| Crystal | Space group | Method | Remark | Result |
|---|---|---|---|---|
| CsLiSO4 | F-43m, No. 216 | v2-sregTM | doubtful | hole mass (harmonic mean over directions) 2.882 m_e |
| LiSrCuCl6 | P312, No. 149 | r2SCAN | - | volume 24.0 Å³/atom |